Sr4IrRu [P4/mmm]
functional: LDA
remark: doubtful: it includes the strain energy of another functional's geometry
mixing enthalpy with respect to Fm-3m Sr$_2$Ir and Fm-3m Sr$_2$Ru: -4.894 meV per atom

Ru$_3$IrSr$_8$ [Pm-3m]
functional: LAK
remark: doubtful: it includes the strain energy of another functional's geometry
mixing enthalpy with respect to Fm-3m Sr$_2$Ir and Fm-3m Sr$_2$Ru: -11.39 meV per atom